DFT results

Compound	Theory	Remark	Thermochemical threshold at 0 K [eV]
O⁺ fragment ion production via e⁻ + ZrOCl2 → ZrCl2 + O⁺ + 2e⁻ in the gas phase	r2SCAN-D4//ωB97X-D3(BJ)	not checked against measurements	21.25